A Ga atom (with a share of the trapped electrons; neighbours O at 1.86, 1.95 and 1.98 Å; nearest metal Ga at 2.45 Å; 1.48 Å from the defect) at an O vacancy (charge 0; the missing O was bonded to 1 In and 2 Ga; nearest metals Ga at 1.4 Å, Ga at 1.5 Å, In at 2.3 Å, In at 3.3 Å and In at 3.7 Å) in melt-quenched amorphous InGaZnO₄ (quench rate 270 K/ps) was studied in r2SCAN meta-GGA (remark: such values missed their lab check; a learned potential made the glass; includes a lasting rearrangement of the glass), where its ⁷¹Ga quadrupole coupling constant (C_Q) equals -33.8 MHz and its electric field gradient asymmetry parameter equals 0.10.